Li2SrTa2O7 in I4/mmm, +3% uniaxial strain along [001] / GGA-PBE / hole effective mass (harmonic mean over directions) 1.702 m_e / E_strained − E_unstrained 2.559 meV/atom / uniaxial stress (+ tensile, − compressive) 2.575 GPa
rutile TiO2, +3.6% shear strain between [110] and [001] / vdW-DF / hole effective mass (harmonic mean over directions) 3.275 m_e / E_strained − E_unstrained 4.977 meV/atom / stress in shear 4.053 GPa [measured: unstrained TiO2 (anatase, I41/amd): hole mass = 0.8 m_e (298 K)]
ordered CuI0.25Cl0.75 in P-43m, no. 215 / GGA-PBEsol / hole effective mass (harmonic mean over directions) 0.590 m_e
Ba2TiPbO6 in Amm2, no. 38, +3.6% biaxial strain in the (100) plane / r²SCAN / hole effective mass (harmonic mean over directions) 1.363 m_e